Simulation summary

We ran r²SCAN on an unsaturated bond on a Si atom bonded to three O atoms, close to the interface of SiO2 on Si0.75Ge0.25(110) strained to match Si (4.3 Å into the amorphous SiO2 from interface 2, total charge 0, reaction: Si• + H2 → Si-H + H) (remark: one path at one site in one model; the same calculation in HSE06 missed its lab check) and found that its relative energy of the transition state (zero: separated neutral dangling bond and H2 gas molecule) is 0.53 eV and its asymptotic reaction energy (separated reactants to separated products) is 0.42 eV. When the •Ga≡N3 defect near the interface of Si3N4 on polar-face GaN (0.6 Å into the GaN from interface 1, the Ga face, (0001), of GaN against Si3N4, total charge 0, reaction: Ga• + H2 → Ga-H + H) is calculated with LC-ωPBE (remark: one path at one site in one model; a route with other bond changes is lower; the released atom ends up bonded, not free; an end point may not be fully relaxed; more than one step, with one saddle converged; not checked against measurements), the relative energy of the transition state (zero: separated neutral dangling bond and H2 gas molecule) is 1.51 eV. We ran HISS on a dangling bond of C3≡Si• type near the SiO2/4H-SiC(1-100) interface (0.2 Å into the 4H-SiC from interface 1, total charge 0, reaction: Si• + H2 → Si-H + H) (remark: one path at one site in one model; a doubtful saddle; no saddle lies above both ends; the same calculation in HSE06 missed its lab check) and found that its relative energy of the transition state (zero: separated neutral dangling bond and H2 gas molecule) is 0.93 eV.